| compound | space group | case | theory | remark | surface energy [J/m²] |
|---|---|---|---|---|---|
| TiMgO₃ | P1̄ | (001) face, 10.1 Å thick layer | PBEsol+U | doubtful: it includes the strain energy of another functional's geometry | 0.71 |
| Ga₂CoIr | P4/mmm | (110) face, 6.3 Å thick layer | r2SCAN+rVV10 | - | 1.81 |
| GaInAg₂Ca₄ | R3̄m | (112̄0) face, 5.2 Å thick layer | PBEsol | - | 0.68 |
| Zr4NiBi2 | I4/mcm | (101) surface, 9.2 Å film | r2SCAN | - | 1.41 |
| Ca3Ag2Zn | P4/mmm | (101) surface, 6.9 Å film | PBEsol | - | 0.87 |
| MgHgSe2 | Pna21 | (100) surface, 3.7 Å film | HSE06 | - | 0.23 |
| Sn₂Pb₃S₄Se | I4mm | (100) face, 8.3 Å thick layer | PET-OMAD-S (machine-learned potential) | - | 0.31 |
| CoPt3Ni3 | Imm2 | (010) surface, 5.4 Å film | r2SCAN | - | 2.23 |